First-principles data

1. Sr4Ir4Ga2SnGe (space group I4mm): PET-OMAD-S (machine-learned potential) (remark: without LO-TO splitting) highest Γ-point phonon frequency 219 1/cm